Compound & Case & Method & Remark & Result \\
\hline
gaseous Ir(OH)3 & name: trihydroxoiridium & ωB97M-V//ωB97X-D3(BJ) & not checked against measurements & IE_v 8.92 eV; first adiabatic ionization energy 8.71 eV; electron affinity (vertical) 0.37 eV; EA_ad 1.43 eV \\
the reaction C2H2* → CHC* + H* on Al3Ti(110) & - & non-spin-polarized r2SCAN+rVV10//rev-vdW-DF2 & the same calculation in rev-vdW-DF2 missed its lab check; these minima needn't be the lowest & intrinsic forward barrier from the minimum immediately before the transition state 0.471 eV; reverse barrier from the local minimum just after the transition state 0.095 eV \\
gaseous IrF3(OH) & name: trifluoro(hydroxo)iridium & ωB97M-V//ωB97X-D3(BJ) & a ground state's spin is unsure; spin-contaminated & cation energy change on optimisation from the neutral molecule's geometry -0.49 eV \\
amorphous InGaZnO4 & O atom (bonded to 2 Ga and 1 Zn; to 1 In, 1 Ga and 1 Zn without the defect; 1.69 Å from the defect) at an O vacancy (charge +2; the missing O was bonded to 1 Ga and 3 Zn; nearest metals Zn at 2.1 Å, Zn at 2.1 Å, Ga at 2.1 Å, Zn at 2.3 Å and Ga at 3.1 Å) & r²SCAN & not checked against measurements; a learned potential made the glass; without the cell's charged background, about 0.2 eV higher per unit of positive charge; with the core hole its sign may differ & initial-state O 1s core-level shift (CLS) from the mean O binding energy in the defect-free film 0.63 eV; O 1s BE shift (initial state only, same atom, defective minus pristine) 0.69 eV \\
wurtzite GaN & substitutional Ni on the Ga site, charge 0, spin 3/2, about C3v symmetry, nucleus: Ga with 4 N at 1.94 to 1.95 Å, 3.18 Å from the atom with the most spin, mean of 6 alike & DD-PBE0 on HSE06 geometries & - & nuclear quadrupole coupling constant (NQCC) of gallium-69 -1.72 MHz; spin density integrated over the atom's Voronoi cell 0.005 electrons \\
first transition state in the aqueous cleavage of the Si-N bond of Si(OH)2-NH in the ring Si(OH)2NH(SiH2NH)3 (a cluster model of silicon nitride) by acid hydrolysis with H3O⁺ & 3 further explicit waters, etchant at 1 mol/L, associative path; at this point: Si-O forms & ωB97M-V/SMD//B3LYP-D4 & - & Si(central)–N(leaving) Wiberg index 0.51; charge of the central Si in Knizia's intrinsic atomic orbital scheme 1.83 e; partial charge on the leaving nitrogen from intrinsic atomic orbital analysis -0.94 e; WBI(Si–O, forming) 0.20 \\
Nb in place of Li at the 180° domain wall on (11-20) in R3c LiNbO3 & the Y wall, charge +4, defect at (0.25, 0.25, 0.25) of the non-polar parent's rhombohedral cell, one defect per 82 Å² of wall & r2SCAN+rVV10 & not checked against measurements; uncorrected for its images' field, which can attract the wall & easier-direction activation barrier for a domain-wall step across the defect 1.215 eV; domain-wall step barrier through the defect, harder direction 1.227 eV; overall energy barrier for the domain wall to pass the defect, easier direction 1.258 eV; overall barrier to wall passage through the defect, higher-barrier direction 1.340 eV \\
Si(001)-(2×1)-H surface & reaction Si2H6(g) + H* → SiH3* + SiH4(g) (exchange with a surface group; the molecule's Si atom gives one of its own H atoms to the leaving group, and takes the surface's) at a surface Ge atom next to Si, 2.36 nm² cell & r2SCAN+rVV10 & - & change in activation energy on including ZPE, with the adsorbed state as the initial state -0.06 eV; ZPE correction to the transition state energy, referenced to the separated reactants -0.02 eV; zero-point vibrational energy (ZPVE) correction to the adsorption energy of the reactant before it reacts 0.04 eV; zero-point correction to ΔE$_{rxn}$, from the separated reactants to the separated products 0.00 eV \\